TaNb5N6 in P-62m, #189 was studied in CHGNet 0.3.0 (machine-learned potential), where its mean atomic volume equals 11 Å³/atom. Within DFT-HSE06, Hf2TiS6 in P-3m1, #164 (biaxial ε_∥ = +1.6%, (0001) plane) is found to have a theoretical lowest direct band-gap energy E_dir of 1.085 eV. Within BLYP, rock-salt LiCl (+1% strain applied along the [111] axis) is found to have a lowest zone-center optical phonon frequency (negative if imaginary) of 110.2 cm⁻¹. Within DFT-PBE, SiZr3O8 in Pmm2, #25 is found to have a theoretical bandgap energy of 2.8 eV. A 2D slab of WS2 was studied in revPBE (remark: without LO-TO splitting), where its highest Γ-point phonon frequency equals 425 cm⁻¹. Within DFT-PBE, PbSnO2S in I4mm, #107 is found to have a mean density of states in a window of roughly ±0.2 eV centred on E_F of 0.409 states/eV per atom. Within AM05, Ta2W2TiC5 in I4/mmm (remark: doubtful: it includes the strain energy of another functional's geometry) is found to have an enthalpy of formation of -0.4 eV per atom. Sr2LaMn3O9 in C2/m, #12 was studied in PBE+U, where its highest spin magnetic moment among all atomic sites equals 3.500 μB.